DFT results

Calculations on Zr$_4$CuP [P4/mcc] (r2SCAN structure) with r²SCAN yield a ballistic conductance per unit area across the (001) plane of 0.506 ×10¹⁵ S/m², a ballistic conductance per unit area across the (100) plane of 0.359 ×10¹⁵ S/m², a ballistic conductance per unit area across the (110) plane of 0.370 ×10¹⁵ S/m², a ballistic conductance per unit area across the (101) plane of 0.471 ×10¹⁵ S/m² and a ballistic conductance per unit area across the (111) plane of 0.455 ×10¹⁵ S/m².

Calculations on a threefold-coordinated Si atom (two Si neighbors, one O neighbor, one dangling bond) near the substrate interface in Si(001)/SiO$_2$/HfO$_2$ model 2 (0.6 Å into the Si from interface 4, the lower (001) face of Si against SiO2) with HSE (remark: one site in one model; this method failed its lab check) yield an unrelaxed charge transition level (+1 → 0, initial-state geometry) with respect to the valence band top of Si of 0.67 eV, an E$_{relax}$ after vertical transition (+1 → 0) of 0.48 eV and a ΔQ between the relaxed geometries of charge states +1 and 0 of 3.1 amu^½ Å.

Calculations on one HCl molecule in amorphous silicon oxycarbide with 9% C and no H (modelled as Si42C10O64) (at one cell's bottleneck, in a ring of 8 Si, 2 C and 6 O atoms, centred 1.79 Å from the nearest atom of the undisturbed glass, closest contact H to O 1.58 Å) with rev-vdW-DF2 on r2SCAN+rVV10 geometries (remark: not checked against measurements; the glass is a bond-switching model; for the intact gas, which may also react with the glass) yield a permeation activation energy E$_P$ (maximum along the most favorable pathway through the glass, measured from the free gas) of 4.07 eV and an energy barrier for diffusion along the easiest path through the glass (highest point minus lowest-energy site) of 4.55 eV.

Calculations on the Ta$_{Al}$ defect in Al$_3$Sc [Pm-3m] with PBEsol on r2SCAN geometries (remark: not checked against measurements) yield an E$_{sol}$(Ta), μ_Ta = E$_{bulk}$(Ta), μ_Al = E$_{bulk}$(Al) of 1.28 eV.

Calculations on the reaction Si-H* + HfCl4 → Si-Cl* + HfHCl3 (ligand's swap with surface hydrogen) on Si(100)-(2×1), with one H on each dimer atom (1.18 nm² cell) with transition-state theory on ωB97M-V//r2SCAN+rVV10 (remark: not checked against measurements; the products lie above the transition state) yield a log10 of the rate coefficient in s⁻¹ for crossing the barrier out of the adsorbed state at 300 °C of 1.4 and a log10 of the rate coefficient in s⁻¹ for crossing the barrier out of the adsorbed state at 400 °C of 3.0.

Calculations on gaseous AuBr (name: gold monobromide) with binary-encounter-Bethe (BEB) theory on Hartree-Fock orbitals with an ωB97M-V threshold (remark: not checked against measurements; its ionization threshold is unsure; Hartree-Fock's electronic state may differ from DFT's) yield a peak total electron-impact ionisation cross-section of 10.3 Å² and an electron energy at the peak of the ionisation cross section of 66 eV.

Calculations on the reaction HF(g) → HF(surface, split or whole) on initially bare InP(110), after adsorbing 2.0 HF per nm² (1.47 nm² cell) with HSE06//r2SCAN+rVV10 (remark: r2SCAN+rVV10 missed its lab check on metals; a rebuilt layer, which a real surface needn't reach) yield a mean ΔE$_{rxn}$ from zero up to this coverage of -0.85 eV and an average reaction energy from 0.7 per nm² to this coverage of -0.92 eV.

With CCSD(T)//PBE0-D3(BJ), we obtain for the gas-phase reaction InCp + NH3 → In(NH2) + CpH (remark: not checked against measurements; the saddle lies below the separated products; the barrier from the reactants' complex may be much higher) a one-step enthalpic barrier at 298 K, measured from the isolated reactants of 113.3 kJ mol⁻¹.

Calculations on SiBr$_3$N(CH$_3$)$_2$* → SiBr$_2$N(CH$_3$)$_2$* + Br* on the Si-terminated NbSi$_2$(10-12) surface with r2SCAN+rVV10//rev-vdW-DF2 (remark: not checked against measurements) yield a Δ$_r$E for separately adsorbed species of -1.78 eV.

With RPBE//rev-vdW-DF2, we obtain for the reaction RuCl₄* + Si* → RuCl₃* + SiCl* on the Ru(0001) surface (remark: close to its periodic image, so may depend on the cell's size) an activation energy E$_a$ (reference: reactants adsorbed separately) of 0.94 eV.

With optB88-vdW//rev-vdW-DF2, we obtain for BH adsorbed on W(110) (1.14 nm² cell) (remark: lies above a mixture of thinner and denser layers in rev-vdW-DF2) an average formation energy per adsorbate at a coverage of 2.6 nm⁻², relative to gas-phase BH$_3$ and H$_2$ of -1.90 eV and an average formation energy per adsorbate at a coverage of 10.5 nm⁻², relative to gas-phase BH$_3$ and H$_2$ of -1.85 eV.

Calculations on SiH$_2$N(CH$_3$)$_2$* → SiHN(CH$_3$)$_2$* + H* on the Si-terminated NiSi$_2$(111) surface with harmonic transition-state theory on optB88-vdW//rev-vdW-DF2 (remark: the same calculation in rev-vdW-DF2 missed its lab check on barriers) yield a decadic logarithm of the forward rate coefficient in s⁻¹ at 200 °C of 6.1, a decadic logarithm of the forward rate coefficient in s⁻¹ at 300 °C of 7.3, a decadic logarithm of the forward rate coefficient in s⁻¹ at 400 °C of 8.2 and a common logarithm of the rate constant of the back reaction in s⁻¹ per site, at 300 °C and unit coverages of 6.5.

Calculations on the reaction Ru(tmm)(CO)3 → Ru(tmm)(CO)2* + CO (Ru(tmm)(CO)3 = tricarbonyl(trimethylenemethane)ruthenium) at a full inhibitor layer of butylphosphonic acid (bound by BuPO3H2 + OH* → PC4H10O3* + H2O; 4.5 per nm²), less one molecule per cell, on hydroxylated monoclinic ZrO$_2$ (-111) surface with a bridging OH density of 4.5 nm⁻² (1.33 nm² cell, gas at 10 Pa) with transition-state theory on optB88-vdW//r2SCAN+rVV10 (remark: not checked against measurements; a surface atom is drawn up, over an unknown barrier; from a constrained structure, not a true saddle; the reference layer relaxed to a lower form; with estimated vibrations) yield a log10[k(250 °C)/s⁻¹] for the adsorbed precursor state reacting of -47.1.

Calculations on an O atom (bonded to 3 Ga; to 4 Ga without the defect; 3.00 Å from the defect) at an O vacancy (charge +2; the missing O was bonded to 2 Ga; nearest metals Ga at 2.4 Å, Ga at 2.7 Å, Ga at 3.0 Å, Ga at 3.3 Å and Ga at 3.5 Å) in amorphous Ga$_2$O$_3$ with HSE06 on r2SCAN geometries (remark: such values missed their lab check; a learned potential made the glass) yield a C_Q (e²qQ/h) of ¹⁷O of 4.05 MHz.

With r2SCAN+rVV10, we obtain for the band of the antisymmetric Si-N stretch of NH bonded to two Si (mixed with the bend of NH bonded to two Si; one mode per cell) at the reacting site after the step N-H* + Hf(NMe2)4 → N-Hf(NMe2)3* + HNMe2 on (0001) surface of β-Si$_3$N$_4$ bearing 6.0 NH$_2$ and 6.0 NH per square nanometer (1.5 nm² cell) (remark: such values missed their lab check in r2SCAN+rVV10; the product may have lower forms) a harmonic wavenumber of 929 cm^-1.

Calculations on CHC(CF$_3$)O adsorbed on the Ir (111) facet with optB88-vdW//rev-vdW-DF2 (remark: the same calculation in rev-vdW-DF2 missed its lab check) yield a formation energy relative to CH$_4$(g), H$_2$O(g), HF(g) and H$_2$(g) of 4.42 eV.

With HSE, we obtain for the H interstitial near the Al$_2$O$_3$/4H-SiC(0001) interface (2.5 Å into the 4H-SiC from interface 1, the Si face, (0001), of 4H-SiC against Al2O3, bonded to 1 C + 1 Si at charge +1, bonded to 3 Si at charge -1) (remark: one site in one model; its depth differs with its charge; this method missed its lab check) an effective correlation energy U for defect charge q = 0 of -1.49 eV.

With r²SCAN, we obtain for a Zn atom (bonded to 4 O; 3.14 Å from the defect) at interstitial H (charge +1; as a hydroxyl; nearest metals Ga at 2.5 Å, Zn at 2.7 Å, Zn at 2.7 Å, In at 2.8 Å and Zn at 2.8 Å) in amorphous InGaZnO4 (cooled at 3 K/ps) (remark: not checked against measurements; a learned potential made the glass; without the cell's charged background, about 0.2 eV higher per unit of positive charge; with the core hole its sign may differ) an initial-state Zn 1s core-level shift (CLS) from the mean Zn binding energy in the defect-free film of -0.14 eV and an initial-state ΔBE(Zn 1s) vs. the same atom without the defect of 0.01 eV.

Calculations on the CsCl-type NiAl(110) / 6.9 C atoms per nm² / CsCl-type NiAl(110) junction (listed from the bottom up, close-packed rows parallel) with LAK + Landauer transport (remark: the same calculation in r2SCAN missed its lab check on sharp joins of pure metals; an idealized interface; a lower structure may exist) yield a resistance-area product of 0.743 fΩ m², an average electron reflection coefficient of 43.2 % and a conductance per area from the Landauer formula of 0.5815 ×10¹⁵ S/m².

With r²SCAN, we obtain for an Cu atom occupying an Ru site in amorphous Ru$_{70}$Ta$_{30}$ (mean over sites) (remark: this method missed its lab check; a learned potential made the glass; sites were chosen for an easy hop of the host's atom) a relative activation energy for vacancy hopping vs Ru (barrier difference less binding) of -0.24 eV.

With HSE06 (relaxed in HSE06), we obtain for an O vacancy binding two H atoms in amorphous Ga-Zn-O (Ga:Zn = 1:5) (remark: a learned potential made the glass; not checked against measurements; the RPA puts such levels lower in energy) a site-to-site standard deviation of the +2/0 thermodynamic transition level of 0.36 eV and a site-to-site standard deviation of the +2/0 thermodynamic transition level, allowing any energy-lowering hop in each charge state of 0.36 eV.

Calculations on an isolated pair of neutral Co and Te atoms (lowest electronic state found, relative to the separate atoms) with scalar-relativistic ωB97M-V (remark: not checked against measurements) yield a pair potential V(r) at r = 0.7 Å of 657.2 eV, a pair potential V(r) at r = 0.8 Å of 403.7 eV, a pair potential V(r) at r = 0.9 Å of 254.7 eV, a pair potential V(r) at r = 1 Å of 160.1 eV, a pair potential V(r) at r = 1.1 Å of 99.84 eV and a pair potential V(r) at r = 1.2 Å of 63.47 eV.

Calculations on pseudomorphic Ni on Ta(110) with rev-vdW-DF2 (remark: the same calculation in r2SCAN+rVV10 missed its lab check on wetting) yield an incremental formation energy per atom of layer 1 vs. unstrained bulk metal (negative values indicate wetting) of -0.35 eV, an incremental formation energy per atom of layer 2 vs. unstrained bulk metal of 0.68 eV, an incremental formation energy per atom of layer 3 vs. unstrained bulk metal of 0.36 eV, a Δγ for the first monolayer, bulk-metal reference of -0.73 J m⁻² and an energy per atom to bury the first monolayer beneath the top substrate layer of 0.50 eV.

Calculations on Al on Hf's site next to F on O's site in HfZrO4 [Pc] (an ordered alloy, in its lowest form at each charge) with DD-r2SCAN (remark: not checked against measurements) yield a (−/2−) double acceptor level above the valence band of 5.97 eV, a pressure coefficient of the (-1/-2) transition level relative to the valence band maximum of 15 meV/GPa and a pressure coefficient of the energy separation from the (-1/-2) level up to the CBM of -1 meV/GPa.